CoNiSi2P2 (R3m)
functional: DFT (LDA)
DOS near EF (about ±0.2 eV): 0.413 states/eV per atom